{"compound": "amorphous In2O3", "system": "O atom (bonded to 4 In; 3.14 Å from the defect) at interstitial H (charge +1; as a hydroxyl; nearest metals In at 2.5 Å, In at 2.6 Å, In at 2.9 Å, In at 3.1 Å and In at 3.3 Å)", "method": "DFT-r2SCAN", "remark": "not checked against measurements; a learned potential made the glass; the structure isn't a minimum in HSE06; without the cell's charged background, about 0.2 eV higher per unit of positive charge; with the core hole its sign may differ", "initial-state contribution to the O 1s binding energy shift from the average over O atoms in the defect-free film [eV]": -0.18, "O 1s binding energy shift in the initial-state approximation, relative to the same atom without the defect [eV]": 0.03}
{"compound": "one Cs atom on free-standing monolayer 1H-WS2 with two S vacancies, one in each face and as close as they can be", "method": "r2SCAN+rVV10", "remark": "not checked against measurements", "ΔE‡ for passage through the sheet, relative to the landing site [eV]": 10.52}
{"compound": "amorphous InGaZnO4 (cooled at 270 K/ps)", "system": "O atom (bonded to 3 In and 1 Ga; 2.96 Å from the defect) at interstitial H (charge -1; as H on metal; nearest metals Zn at 1.7 Å, In at 1.8 Å, Ga at 3.0 Å, Zn at 3.0 Å and Ga at 3.5 Å)", "method": "LAK on r2SCAN geometries", "remark": "such values missed their lab check; a learned potential made the glass; usually not the lowest form at this charge", "nuclear quadrupole coupling constant C_Q of ¹⁷O [MHz]": -2.42}
{"compound": "IrCl(CO)(ads) on Ir(111)", "method": "RPBE//rev-vdW-DF2", "remark": "the same calculation in rev-vdW-DF2 missed its lab check", "formation energy relative to Ir(s), CH4(g), H2O(g), HCl(g) and H2(g) [eV]": 1.60}
{"compound": "substrate-free Hf0.5Zr0.5O2 film 4 cation layers thick, cut parallel to the (112) plane of the tetragonal P42/nmc crystal", "system": "indexed on a 3.6 × 3.6 × 5.2 Å cell, Hf and Zr in alternate planes, bare", "method": "r2SCAN on r2SCAN+rVV10 geometries", "remark": "not checked against measurements; the film left that phase as it relaxed, and what it became depends on the search", "slab energy in excess of the bulk crystal divided by the total area of both surfaces [J m-2]": 1.460, "energy with respect to the bulk monoclinic (P21/c) phase [meV per cation]": 949.3, "magnitude of the vacuum potential step across the slab [eV]": 0.00}
{"compound": "N2 adsorbate on the (0001) surface of α-quartz SiO2 with a geminal silanol coverage of 9.7 per nm²", "system": "coverage 0.70 per nm², intact", "method": "r2SCAN+rVV10", "remark": "this method missed its lab check", "binding energy to the surface (negative if bound) [eV]": -0.15}
{"compound": "titanium aluminide (TiAl)", "space_group": "P4/mmm", "system": "unsupported (001) film with a thickness of 3.05 nm, made, indices of the four-atom cell, 15 atomic layers, both faces Al-terminated, 300 K, current along [100]", "method": "RPBE on rescaled r2SCAN geometries", "remark": "not checked against measurements", "ballistic-limit G/W [G₀/nm]": 28.3, "conductance per unit cross-section in the ballistic limit [×10¹⁵ S/m²]": 0.712, "ballistic conductance per area normalized to the bulk value": 0.838, "σ/σ_bulk (same constant τ)": 0.744}
{"compound": "an O vacancy near the interface of amorphous HfO2 on amorphous SiO2", "system": "0.3 Å into the amorphous HfO2 from interface 1, at a site bonded to 1 Hf + 1 Si", "method": "DFT-HSE06", "remark": "one site in one model; a metastable level; this method missed its lab check", "(+1/0) charge transition level above the VBM of amorphous HfO2 [eV]": 2.33, "CTL (+1/0) depth below the a-HfO2 CBM [eV]": 3.22, "(+1/0) charge transition level above the VBM of amorphous SiO2 [eV]": 3.16, "CTL (+1/0) depth below the a-SiO2 CBM [eV]": 4.31}
{"compound": "gaseous OH", "system": "name: hydroxyl radical", "method": "B2GP-PLYP-D3(BJ)//ωB97X-D3(BJ)", "remark": "not checked against measurements", "vertical ionization potential [eV]": 13.03, "adiabatic ionization energy [eV]": 12.93, "vertical electron affinity [eV]": 1.74, "anion VDE [eV]": 1.74}
{"compound": "(2×1)-reconstructed Si(100) surface with each dimer atom capped by a single Cl", "system": "etch step (*O)2(*SiCl)SiCl + HCl(g) → (*O)(*SiCl)SiCl2 + *OH (HCl breaking the Si-O back bond; O inserted in two of its back bonds), 1.18 nm² cell", "method": "HSE06-D3(BJ)//r2SCAN+rVV10 with a CCSD(T) cluster correction", "remark": "r2SCAN+rVV10 missed its lab check on barriers", "ΔE‡ relative to the adsorbed reactants [eV]": 1.79, "E_TS (relative to separated reactants) [eV]": 1.63, "backward activation energy E_a,b [eV]": 1.17, "ΔE‡_overall (maximum of E_j − E_i with state j after state i) [eV]": 1.79}
{"compound": "non-crystalline HfF4", "system": "reaction HfBr2* + F* + HBr(g) → HfBr3* + HF(g) at a top Hf atom (originally bonded to 6 F), 1.39 nm² cell", "method": "HSE06-D3(BJ)//r2SCAN+rVV10", "remark": "not checked against measurements; a state may be metastable; one site of one small amorphous model", "energy change on ligand uptake [eV]": 0.29}
{"compound": "gaseous CF3CHFCF3⁺", "system": "doublet, cation of: 1,1,1,2,3,3,3-heptafluoropropane", "method": "ωB97X-D3(BJ)", "minimum Hirshfeld atomic charge q(F) [e]": -0.03, "highest Hirshfeld charge on any F atom [e]": 0.07, "minimum Hirshfeld atomic charge among C atoms with no attached H [e]": 0.23, "highest Hirshfeld (stockholder) charge on any C without a bound H [e]": 0.35, "sum of Hirshfeld atomic charges in the CH group [e]": 0.25, "lowest Hirshfeld spin population among the fluorine atoms": 0.00}
{"compound": "aqueous oxidation of the Si-H bond of Si(OSiH3)3-H (a cluster model of silicon's native oxide) by H2O2 with HF", "system": "3 further explicit waters, etchant at 1 mol/L, its parts already together, multistep oxidation", "method": "PBE0-D3(BJ)/SMD//B3LYP-D4", "remark": "this method missed its lab check; in ωB97M-V/SMD it lies below a neighboring minimum, so is no barrier from that side", "Gibbs free energy difference ΔG at 25 °C of transition state 1 (Si-O formation accompanied by H transfer) with respect to the sum of the isolated reactants [kJ mol⁻¹]": 75.5}
{"compound": "Pt(111) at zero adsorbate coverage", "system": "etch step HF(g) → F (on 1 Pt) + H (on 1 Pt) (HF breaking its H-F bond), 1.07 nm² cell", "method": "transition-state theory on rev-vdW-DF2//r2SCAN+rVV10", "remark": "not checked against measurements; its electronic state is in doubt", "log10 of the rate of passing over the activation barrier in s⁻¹ per available site, gas reactant at 1 Torr, 25 °C": -6.1, "log10 of the rate of passing over the activation barrier in s⁻¹ per available site, gas reactant at 1 Torr, 250 °C": -2.2, "log10 of the rate of passing over the activation barrier in s⁻¹ per available site, gas reactant at 1 Torr, 600 °C": -0.1, "log10 of the rate constant (s⁻¹) from the adsorbed state at 25 °C": 0.0}
{"compound": "AlH(CH3)2Cl on Al/Co-terminated CoAl(110)", "method": "rev-vdW-DF2", "remark": "some starts fell apart, so it may be short-lived", "Al–H bond length in the adsorbate [Å]": 1.97}
{"compound": "clean silicon (001) 2×1 surface under an equibiaxial in-plane strain of −3.0%", "system": "reaction C (adatom) + Si (top layer) → C (top layer) + Si (adatom) (incorporation of an adatom), 2.22 nm² cell", "method": "rev-vdW-DF2//r2SCAN+rVV10", "remark": "not checked against measurements", "reaction energy for incorporation (negative = exothermic) [eV]": -0.68}
{"compound": "gaseous SiClBrI2", "system": "name: bromochlorodiiodosilane", "method": "ωB97X-D3(BJ)", "I-Si-I bond angle [°]": 110}
{"compound": "one Ga atom on free-standing pristine monolayer 1H-MoS2", "method": "RPBE on r2SCAN+rVV10 geometries", "remark": "the same calculation in r2SCAN+rVV10 missed its lab check", "maximum binding energy over all sites, relative to the free atom (positive = bound) [eV]": 0.76, "saddle-point energy for permeation relative to the free atom [eV]": 4.65}
{"compound": "cyclo[CCH(O)CH2CH2CCHCH2CH2] adsorbed on Ru(0001)", "method": "rev-vdW-DF2", "remark": "this method missed its lab check", "ΔE_form with H2O, CH4 and H2 gases as the energy reference [eV]": 6.75}
{"compound": "Ni(acac) adsorbed on Al/Ni-terminated NiAl(110)", "system": "acac: acetylacetonate", "method": "optB88-vdW//rev-vdW-DF2", "remark": "the same calculation in rev-vdW-DF2 missed its lab check", "reaction energy to form it from solid nickel and gaseous CH4, H2O and H2 [eV]": 4.41}
{"compound": "fcc Cu Σ5(210)[001] symmetric tilt grain boundary with substitutional Ge", "system": "one Ge atom per 0.14 nm² of boundary, pulled along its normal at 0 K with the lateral lattice held, 30-site bicrystal 3.6 Å across at its narrowest with boundaries 12 Å apart, strain counted from the clean bicrystal's length, tension positive", "method": "RPBE", "normal stress under 0% tensile strain [GPa]": -2.8, "normal stress under 3% tensile strain [GPa]": 2.0, "normal stress under 6% tensile strain [GPa]": 5.9, "normal stress under 9% tensile strain [GPa]": 8.9, "normal stress under 12% tensile strain [GPa]": 10.6, "normal stress under 12.75% tensile strain [GPa]": 10.8}
{"compound": "silicon–carbon bond scission by the HF2⁻ ion in water for SiC or SiCO modeled as the cluster Si(OH)F2-CH2SiH3", "system": "3 further explicit waters, etchant at 1 mol/L, associative path", "method": "LC-ωPBE-D3(BJ)/SMD//B3LYP-D4", "remark": "this method missed its lab check; the change with temperature is unreliable; B3LYP-D4 and ωB97M-V disagree, so the saddle may be misplaced", "log10 of the per-bond transition state theory rate in s⁻¹ at 80 °C in 1 M etchant": -6.1}
{"compound": "gas-phase electron–SbOBr collision process yielding the SbBr⁺ fragment ion, a neutral O atom and 2 free electrons", "method": "PBE0-D3(BJ)//ωB97X-D3(BJ)", "remark": "not checked against measurements", "thermodynamic threshold (T = 0 K) [eV]": 12.47}
{"compound": "vacant O site in amorphous In–Zn oxide (In:Zn = 1:5)", "system": "mean over samples", "method": "HISS + transition-state theory with r2SCAN prefactors", "remark": "a learned potential made the glass; not checked against measurements", "E_a from an Arrhenius fit of the defect diffusivity over 100–400 °C, charge state +2 [eV]": 1.49}